{"compound": "clean Si(001) 2×1", "system": "reaction AsH3(g) → AsH2* + H* (dissociative adsorption) at neighbouring atoms of two dimers in one row (bare Ge and bare Ge), 2.36 nm² cell", "method": "transition-state theory on r2SCAN+rVV10", "remark": "this method missed its lab check on barriers; a state with two lone dangling bonds may have a lower, spin-polarized form", "log10 of the rate constant of crossing the barrier in s⁻¹ (from the adsorbed state, 1000 °C)": 10.9}
{"compound": "α-cristobalite SiO2(101) surface with a single-silanol density of 4.9 nm⁻²", "system": "reaction O-SiMe2(NMe2)* + H2O2 → O-SiMe2(OOH)* + HNMe2 (co-reactant's ligand exchange; following O-H* + SiMe2(NMe2)2 → O-SiMe2(NMe2)* + HNMe2; the grafted Si is bonded to one O of the surface), 1.63 nm² cell", "method": "transition-state theory on rev-vdW-DF2//r2SCAN+rVV10", "remark": "r2SCAN+rVV10 missed its lab check on barriers; a higher saddle may lie on the way; a lower path may exist", "log10 of the rate constant of crossing the barrier in s⁻¹ (from the adsorbed state, 100 °C)": 1.6, "log10 of the rate constant of crossing the barrier in s⁻¹ (from the adsorbed state, 200 °C)": 3.9, "log10 of the rate constant of crossing the barrier in s⁻¹ (from the adsorbed state, 300 °C)": 5.4, "log10 of the rate constant of crossing the barrier in s⁻¹ (from the adsorbed state, 400 °C)": 6.4}
{"compound": "NiAl(110) at a terrace F density of 1.1 per nm²", "system": "etch step *Ni + *F → NiF(g) (the Ni is an adatom, and takes F from the terrace), 0.92 nm² cell", "method": "transition-state theory on RPBE//r2SCAN+rVV10", "remark": "not checked against measurements; another form of the site takes a further ligand with no barrier; the products lie above the transition state", "log10 of the rate constant of crossing the barrier in s⁻¹ (25 °C)": 10.1, "log10 of the rate constant of crossing the barrier in s⁻¹ (250 °C)": 11.1, "log10 of the rate constant of crossing the barrier in s⁻¹ (600 °C)": 11.6}
{"compound": "H/Si(111) at a coverage of one H on every top-layer Si atom", "system": "etch step (*Si)GeH2F + HF(g) + H2O(g) → *SiH + GeH2F2(g) + H2O(g) (HF breaking the last Ge-Si back bond, with H2O as the proton's relay), 1.15 nm² cell", "method": "transition-state theory on r2SCAN+rVV10", "remark": "this method missed its lab check on barriers", "log10 of the rate constant of crossing the barrier in s⁻¹ (from the adsorbed state, 25 °C)": -19.5, "log10 of the rate constant of crossing the barrier in s⁻¹ (from the adsorbed state, 250 °C)": -6.7, "log10 of the rate constant of crossing the barrier in s⁻¹ (from the adsorbed state, 600 °C)": 0.1}
{"compound": "hydroxylated In2O3 (bixbyite) (111), 3.4 bridging OH/nm^2", "system": "reaction O-H* + InMe3 → O-InMe2* + CH4 (first ligand exchange), 1.78 nm² cell", "method": "transition-state theory on rev-vdW-DF2//r2SCAN+rVV10", "remark": "r2SCAN+rVV10 missed its lab check on barriers", "log10 of the rate constant of crossing the barrier in s⁻¹ (from the adsorbed state, 100 °C)": 6.6, "log10 of the rate constant of crossing the barrier in s⁻¹ (from the adsorbed state, 200 °C)": 8.0, "log10 of the rate constant of crossing the barrier in s⁻¹ (from the adsorbed state, 300 °C)": 8.9, "log10 of the rate constant of crossing the barrier in s⁻¹ (from the adsorbed state, 400 °C)": 9.5}
{"compound": "β-Si3N4(0001) surface with 6.0 F atoms and 6.0 NH groups per nm²", "system": "etch step (*N)2(*NH)SiF + HF(g) + H2O(g) → (*N)2SiF2···*NH2 + H2O(g) (HF adding across the Si-N back bond (to *NH), with H2O as the proton's relay), 1.50 nm² cell", "method": "transition-state theory on rev-vdW-DF2//r2SCAN+rVV10", "remark": "r2SCAN+rVV10 missed its lab check on barriers", "log10 of the rate constant of crossing the barrier in s⁻¹ (from the adsorbed state, 25 °C)": -11.6, "log10 of the rate constant of crossing the barrier in s⁻¹ (from the adsorbed state, 250 °C)": -2.5, "log10 of the rate constant of crossing the barrier in s⁻¹ (from the adsorbed state, 600 °C)": 2.3}
{"compound": "Ru(0001) with a terrace O density of 1.0 per nm²", "system": "etch step *RuO + *O → RuO2(g) (the Ru is an adatom, and takes O from the terrace), 1.01 nm² cell", "method": "transition-state theory on rev-vdW-DF2//r2SCAN+rVV10", "remark": "not checked against measurements; a higher saddle may lie on the way; a structure isn't fully relaxed; its electronic state is in doubt; the products lie above the transition state; the saddle may be that of another motion", "log10 of the rate constant of crossing the barrier in s⁻¹ (25 °C)": 5.6, "log10 of the rate constant of crossing the barrier in s⁻¹ (250 °C)": 9.2, "log10 of the rate constant of crossing the barrier in s⁻¹ (600 °C)": 11.1}
{"compound": "otherwise H-covered 4H-SiC(000-1) with bilayer steps", "system": "reaction SiCl2(g) → SiCl2* (addition to dangling bonds; the Si atom bridges the two sites) at an atom of a step's edge and the lower terrace's nearest (bare Si and bare C), 2.62 nm² cell", "method": "transition-state theory on HSE06-D3(BJ)//r2SCAN+rVV10", "remark": "r2SCAN+rVV10 missed its lab check on barriers; a barrierless path may exist", "log10 of the rate constant of crossing the barrier in s⁻¹ (from the adsorbed state, 1100 °C)": 12.5, "log10 of the rate constant of crossing the barrier in s⁻¹ (from the adsorbed state, 1350 °C)": 12.5, "log10 of the rate constant of crossing the barrier in s⁻¹ (from the adsorbed state, 1600 °C)": 12.5}